Within r2SCAN, terbium orthophosphate [P21/c, no. 14] (remark: 4f levels left out) is found to have a gap slope with pressure of 25.9 meV/GPa, a calculated gap slope with log volume of -3.58 eV, a calculated least direct gap slope with log volume of -4.03 eV and a hydrostatic bulk modulus of 138 GPa.